DFT results

When Ca-site Ag (Ag_Ca) in monoclinic CaLa2RuO6 (calcium lanthanum ruthenium oxide) [#14] (site fraction 1/4) is calculated with r2SCAN+D3(BJ)-ATM, the calculated energy of the lowest unoccupied state relative to the highest occupied state is 0.000 eV.
We ran DFT (LDA) on monoclinic Ga4Al3As7 (gallium aluminum arsenide) [#5] and found that its calculated largest energy gap near the Fermi level is 0.957 eV and its calculated energy of the lowest unoccupied state relative to the highest occupied state is 0.957 eV.
We ran r2SCAN+D3(BJ) on a neutral Ga vacancy (site 1 of 3) in Sr3Ga3N5 [P-1] (44-atom cell) (remark: doubtful) and found that its calculated largest energy gap near the Fermi level is 1.191 eV.
When monoclinic Au6Ag5Ge (gold silver germanide) [#12] is calculated with DFT (r2SCAN), the separation of the closest pair of atoms is 2.896 Å.
When Cu-site Pt (Pt_Cu) in chalcopyrite CuBSe2 [#122] (site fraction 1/10) is calculated with hybrid DFT (HSE06), the calculated largest energy gap near the Fermi level is 0.748 eV, the calculated energy of the lowest unoccupied state relative to the highest occupied state is 0.704 eV, the total magnetization of the cell is 1 Bohr magnetons and the maximum spin magnetic moment on a single atom is 0.467 Bohr magnetons.
We ran PET-OMat-S (machine-learned potential) on tetragonal RbKN6 (rubidium potassium nitride) [#97] and found that its formation enthalpy is -0.23 eV/atom.
We ran PET-OMat-S (machine-learned potential) on the (110) surface plane of cubic ScHfIrPd intermetallic [#216] (d_slab = 4.6 Å) and found that its surface energy is 1.30 J/m².
When Sn2Ag3AuIn2Bi2 [P3m1] is calculated with PET-MAD-S 1.6 (machine-learned potential) (remark: doubtful: the cell and its end members may not have kept one structure), the E_mix (ref. SnAu2InBi and SnAg2InBi, both P3m1) is 90.10 meV/atom.
When orthorhombic HfTi7C2N2 [#25] is calculated with r2SCAN-L, the DOS within ~0.4 eV of EF is 0.571 states/eV per atom.
We ran hybrid DFT (HSE06) on the (110) surface plane of tetragonal Cs3H2F [#139] (d_slab = 12.2 Å) and found that its electron affinity χ is 0.59 eV.
When a sheet of Hf2SnSe6 [P-31m] (2 layers) is calculated with HSE06+D3, the calculated min. direct gap is 1.356 eV.
When monoclinic W4ReS9Te [#8] is calculated with HSEsol (remark: doubtful), the calculated energy gap is 0.36 eV.
We ran DFT-PBEsol on tetragonal YNiAl5 intermetallic [#123] and found that its DOS within ~0.4 eV of EF is 0.330 states/eV per atom, its Voigt–Reuss–Hill shear modulus is 69.80 GPa, its E_VRH is 168.8 GPa, its C11 is 211.1 GPa, its C12 is 34.27 GPa and its C13 is 42.11 GPa.
When Hg substituting for Al (7-fold site) in Sr3Au2Al7 [C2/m] (1 in 21) is calculated with HSEsol, the DOS within ~0.4 eV of EF is 0.356 states/eV per atom.
When tetragonal V8W intermetallic [#139] is calculated with DFT (r2SCAN), the cell length a is 9.015 Å and the unit cell dimension c is 3.000 Å.
We ran DFT (r2SCAN) on Sc3InSi4O14 [R-3m] and found that its Voigt–Reuss–Hill shear modulus is 148.3 GPa, its E_VRH is 375.2 GPa, its Poisson's ratio νH in the Hill approximation is 0.265, its polycrystalline longitudinal sound velocity is 9.851 km/s, its aggregate shear-wave velocity VS is 5.572 km/s and its Debye temperature derived from elastic moduli is 878.6 K.
We ran DFT (r2SCAN) on Cu-site Ag (Ag_Cu) in cubic Ni3CuO (nickel copper oxide) [#221] (site fraction 1/8) and found that its cell length a is 3.746 Å, its average of the 12 shortest interatomic distances from the doping site is 2.702 Å and its relative change in mean atomic volume is 0.942 %.
We ran MACE-MPA-0 (machine-learned potential) on a neutral Pt antisite on the Ge site (Pt_Ge) (site 2 of 3) in tetragonal Ca2NbPt3Ge4 (calcium niobium platinum germanide) [#115] (pure-element reservoirs, 30-atom supercell) and found that its formation energy E_f is 0.27 eV.
When the (11-20) surface plane of trigonal Mg2NiO3 (magnesium nickel oxide) [#164] (d_slab = 7.5 Å) is calculated with DFT-PBEsol, the work function Φ is 3.65 eV.
We ran DFT (LDA) on monoclinic WHfTeS3 [#8] (remark: doubtful: it includes the strain energy of another functional's geometry) and found that its E_mix (ref. WHfTe4 and WHfS4, both Cm) is 15.08 meV/atom.
When a nanosheet of hexagonal NbTe2 (niobium telluride) [#194] (number of layers: 2) is calculated with r2SCAN+D3(BJ), the DOS within ~0.2 eV of EF is 0.797 states/eV per atom.
When orthorhombic Ba2Rh3PdSb4 (barium rhodium palladium antimonide) [#21] is calculated with AM05, the DOS within ~0.4 eV of EF is 0.656 states/eV per atom.
When the (110) surface plane of monoclinic Pt3Si (platinum silicide) [#12] (d_slab = 13.6 Å) is calculated with DFT (r2SCAN), the DOS within ~0.2 eV of EF is 0.469 states/eV per atom.
When a neutral Al antisite on the Cu site (Al_Cu) in tetragonal IrCu2Al9 intermetallic [#123] (pure-element reservoirs, 48-atom supercell) is calculated with MACE-MPA-0 (machine-learned potential), the formation energy E_f is 0.32 eV.